Calculated properties

PH$_{3}$(ads) → PH$_{2}$(ads) + H(ads) on the Mo(110) surface; harmonic transition-state theory on rev-vdW-DF2 (remark: this method missed its lab check on barriers; no saddle, as the path falls straight to the products; a reactant or product has no intact minimum; further bonds break past the saddle); base-10 logarithm of the per-site reverse rate constant in s⁻¹ at 300 °C and unit coverages 3.3
adsorbed NH$_{3}$ + adsorbed O → adsorbed NH$_{2}$ + adsorbed OH on Si-terminated tetragonal MoSi$_{2}$(112); harmonic transition-state theory on optB88-vdW//rev-vdW-DF2 (remark: the same calculation in rev-vdW-DF2 missed its lab check on barriers; the surface itself rearranges; the barrier may be too low, as DFT didn't follow the whole path); base-10 logarithm of the per-site reverse rate constant in s⁻¹ at 300 °C and unit coverages 5.2
the reaction H2* → 2 H* on Ru(0001); harmonic transition-state theory on rev-vdW-DF2 (remark: this method missed its lab check on barriers; it probably has a faster way to split); base-10 logarithm of the per-site reverse rate constant in s⁻¹ at 300 °C and unit coverages 7.5; reactive sticking coefficient at 300 °C (log10) 0.0